C on Si's site next to a vacancy of Si in 3C-SiC in F-43m (3C polytype, charge -1, spin 3/2, about Cs symmetry, nucleus: Si with 4 C at 1.83 to 1.91 Å, 5.13 Å from the atom with the most spin) was studied in DD-PBE0 on HSE06 geometries (remark: the isotropic part lacks core polarization), where its ²⁹Si isotropic hf coupling (Axx + Ayy + Azz)/3 equals 7.77 MHz and its ²⁹Si dipolar hyperfine coupling T (A∥ = a_iso + 2T) equals 0.09 MHz.

Within HSE, Au on Si's site next to interstitial Mn in diamond cubic Si in Fd-3m (charge 0, spin 2, about Cs symmetry, nucleus: Si with 4 Si at 2.32 to 2.36 Å, 4.83 Å from the atom with the most spin) (remark: sensitive to the k-mesh; the isotropic part lacks core polarization) is found to have a ²⁹Si isotropic hf coupling (Axx + Ayy + Azz)/3 of -10.4 MHz and a ²⁹Si dipolar hyperfine coupling T (A∥ = a_iso + 2T) of -1.28 MHz.

Tc on Si's site in beta-Si3N4 in P63/m (charge 0, spin 1/2, about Cs symmetry, nucleus: Si with 4 N at 1.70 to 1.74 Å, 3.01 Å from the atom with the most spin, mean of 2 alike) was studied in HSE (remark: the isotropic part lacks core polarization), where its ²⁹Si isotropic hf coupling (Axx + Ayy + Azz)/3 equals 3.40 MHz and its ²⁹Si dipolar hyperfine coupling T (A∥ = a_iso + 2T) equals -0.53 MHz.

Within r2SCAN on HSE06 geometries, the vanadium interstitial in zinc-blende SiGe (an ordered alloy, charge 0, spin 1/2, about C3v symmetry, nucleus: Si with 4 Ge at 2.39 to 2.40 Å, 4.6 Å from the atom with the most spin, mean of 6 alike) (remark: the ground state is unsure; the isotropic part lacks core polarization) is found to have a ²⁹Si isotropic hf coupling (Axx + Ayy + Azz)/3 of 10.8 MHz and a ²⁹Si dipolar hyperfine coupling T (A∥ = a_iso + 2T) of 0.27 MHz.

Within PBEsol on HSE06 geometries, the Al–N complex (Al_Si–N_O) in zircon-type ZrSiO₄ (charge +3, spin 1/2, about C1 symmetry, nucleus: Si with 4 O at 1.62 to 1.64 Å, 3.04 Å from the atom with the most spin) (remark: the isotropic part lacks core polarization) is found to have a ²⁹Si isotropic hf coupling (Axx + Ayy + Azz)/3 of -0.07 MHz and a ²⁹Si dipolar hyperfine coupling T (A∥ = a_iso + 2T) of -0.46 MHz.